DFT results

Formula & System & Method & Remark & Result \\
\hline
Al2Me6 adsorbed on hydroxylated α-Al2O3(0001), with 15.3 bridging OH per nm² & coverage 0.73 per nm², intact & r2SCAN+rVV10 & partly dissociated, with a bond stretched by over 18% & surface deformation energy 0.53 eV; energy cost of distorting the adsorbate from its free geometry to its adsorbed geometry 1.70 eV; interaction energy between the distorted adsorbate and distorted surface -3.59 eV; ΔE$_{c}$,nl on adsorption (nonlocal dispersion term) -0.57 eV \\
H$_{2}$O adsorbed on OH-terminated amorphous SiO$_{2}$ (4.1 OH nm⁻²) & coverage 0.69 per nm², intact & r2SCAN+rVV10 & one small patch, and a learned potential made the glass; the surface is metastable, as it has a lower form & surface deformation energy 0.08 eV; energy cost of distorting the adsorbate from its free geometry to its adsorbed geometry 0.01 eV; interaction energy between the distorted adsorbate and distorted surface -0.87 eV; ΔE$_{c}$,nl on adsorption (nonlocal dispersion term) -0.10 eV; ΔZPVE upon adsorption 0.10 eV; highest harmonic wavenumber of the adsorbate 3827 cm⁻¹ \\
HfCp(NMe2)3 adsorbed on amorphous HfO2 with 6.7 OH per nm² & coverage 0.84 per nm², intact & r2SCAN+rVV10 & one small patch, and a learned potential made the glass; at best metastable, as a reacted form is lower in r2SCAN+rVV10; a bond of the surface opens & surface deformation energy 1.06 eV; energy cost of distorting the adsorbate from its free geometry to its adsorbed geometry 1.71 eV; interaction energy between the distorted adsorbate and distorted surface -4.37 eV; ΔE$_{c}$,nl on adsorption (nonlocal dispersion term) -0.75 eV \\
F$_{2}$ adsorption on Si(100)-2×1 with a single Cl on each atom of every dimer & coverage 0.85 per nm², intact & r2SCAN+rVV10 & at best metastable, as a reacted form is lower in r2SCAN+rVV10 & surface deformation energy 0.00 eV; energy cost of distorting the adsorbate from its free geometry to its adsorbed geometry 0.01 eV; interaction energy between the distorted adsorbate and distorted surface -0.14 eV; ΔE$_{c}$,nl on adsorption (nonlocal dispersion term) -0.07 eV; ΔZPVE upon adsorption 0.01 eV; highest harmonic wavenumber of the adsorbate 909 cm⁻¹ \\
EtSH adsorbed on bare β-Si3N4(0001) & coverage 0.67 per nm², intact & r2SCAN+rVV10 & the surface is metastable, as it has a lower form; at best metastable, as a reacted form is lower in r2SCAN+rVV10 & surface deformation energy 0.32 eV; energy cost of distorting the adsorbate from its free geometry to its adsorbed geometry 0.08 eV; interaction energy between the distorted adsorbate and distorted surface -2.36 eV; ΔE$_{c}$,nl on adsorption (nonlocal dispersion term) -0.30 eV \\
Hf(MeCp)2Me(OMe) adsorbed on TiN(111), with a full layer of NH in the places of the next N & coverage 0.68 per nm², intact & r2SCAN+rVV10 & an idealized termination & surface deformation energy 0.05 eV; energy cost of distorting the adsorbate from its free geometry to its adsorbed geometry 0.05 eV; interaction energy between the distorted adsorbate and distorted surface -0.96 eV; ΔE$_{c}$,nl on adsorption (nonlocal dispersion term) -0.71 eV \\
acetylacetone (enol) adsorbed on bare rutile TiO2(110) & coverage 0.87 per nm², intact & r2SCAN+rVV10 & at best metastable, as a reacted form is lower in r2SCAN+rVV10 & surface deformation energy 0.32 eV; energy cost of distorting the adsorbate from its free geometry to its adsorbed geometry 0.11 eV; interaction energy between the distorted adsorbate and distorted surface -2.14 eV; ΔE$_{c}$,nl on adsorption (nonlocal dispersion term) -0.55 eV \\
AlMe2Cl adsorbed on hydroxylated monoclinic ZrO2(-111), with 2.3 terminal OH, 2.3 bridging OH and 2.3 H2O per nm² & coverage 0.75 per nm², intact & r2SCAN+rVV10 & a bond of the surface opens & surface deformation energy 0.96 eV; energy cost of distorting the adsorbate from its free geometry to its adsorbed geometry 0.76 eV; interaction energy between the distorted adsorbate and distorted surface -3.99 eV; ΔE$_{c}$,nl on adsorption (nonlocal dispersion term) -0.38 eV \\
SF$_{6}$ adsorbed on Ru(0001)-(2×2)-O with 0.25 ML O in hcp hollows & coverage 0.99 per nm², intact & r2SCAN+rVV10 & at best metastable, as a reacted form is lower in r2SCAN+rVV10 & surface deformation energy 0.00 eV; energy cost of distorting the adsorbate from its free geometry to its adsorbed geometry 0.02 eV; interaction energy between the distorted adsorbate and distorted surface -0.41 eV; ΔE$_{c}$,nl on adsorption (nonlocal dispersion term) -0.30 eV \\
WOF4 adsorbed on bare Cu(111) & coverage 1.14 per nm², intact & r2SCAN+rVV10 & - & surface deformation energy 0.01 eV; energy cost of distorting the adsorbate from its free geometry to its adsorbed geometry 0.06 eV; interaction energy between the distorted adsorbate and distorted surface -0.64 eV; ΔE$_{c}$,nl on adsorption (nonlocal dispersion term) -0.35 eV; ΔZPVE upon adsorption -0.01 eV; highest harmonic wavenumber of the adsorbate 1066 cm⁻¹ \\
C$_{2}$H$_{4}$ on a clean germanium (100) surface, p(2×2) reconstruction with asymmetric (buckled) dimers & coverage 0.78 per nm², intact & r2SCAN+rVV10 & - & surface deformation energy 0.55 eV; energy cost of distorting the adsorbate from its free geometry to its adsorbed geometry 2.20 eV; interaction energy between the distorted adsorbate and distorted surface -4.19 eV; ΔE$_{c}$,nl on adsorption (nonlocal dispersion term) -0.18 eV; ΔZPVE upon adsorption 0.06 eV; highest harmonic wavenumber of the adsorbate 3119 cm⁻¹ \\
TiCl$_{4}$ on GaN(10$\bar{1}$0) with every top Ga capped by one NH$_{2}$ and every top N capped by one H & coverage 1.01 per nm², intact & r2SCAN+rVV10 & - & surface deformation energy 1.10 eV; energy cost of distorting the adsorbate from its free geometry to its adsorbed geometry 1.31 eV; interaction energy between the distorted adsorbate and distorted surface -4.31 eV; ΔE$_{c}$,nl on adsorption (nonlocal dispersion term) -0.50 eV; ΔZPVE upon adsorption 0.02 eV; highest harmonic wavenumber of the adsorbate 409 cm⁻¹ \\